First-principles data

Calculations on the second transition state in the aqueous cleavage of the Si-C bond of SiF3-C6H5 (a cluster model of a low-k film, as made or after a plasma) by OH⁻ (3 further explicit waters, etchant at 1 mol/L, associative path; at this point: Si-O forms) with ωB97M-V/SMD//B3LYP-D4 yield a Si-C Wiberg bond order (bond to the leaving group) of 0.70, an intrinsic atomic orbital charge on the central Si of 1.89 e, an intrinsic atomic orbital charge on the leaving C of -0.41 e and a Si-O Wiberg bond order (forming bond) of 0.05.
Calculations on the second intermediate in the aqueous cleavage of the Si-C bond of SiF3-C(SiH3)3 (a cluster model of SiC or SiCO) by HF2⁻ (3 further explicit waters, etchant at 1 mol/L, associative path; at this point: adduct) with ωB97M-V/SMD//B3LYP-D4 yield a Si-C Wiberg bond order (bond to the leaving group) of 0.60, an intrinsic atomic orbital charge on the central Si of 1.90 e and an intrinsic atomic orbital charge on the leaving C of -1.43 e.